With DFT-PBEsol, we obtain for the (010) surface of NbVO5 (P21/m) (7.4 Å film) a surface energy of 0.54 J/m2. With PBEsol+DMFT, we obtain for the (100) surface of Mo$_4$W$_2$Nb (Fmmm) (4.7 Å thick layer) a largest lasting moment of a d shell in the paramagnet of 0.192 μB, a largest instantaneous moment of a d shell of 1.805 μB and a mass enhancement of the quasiparticles of 1.103.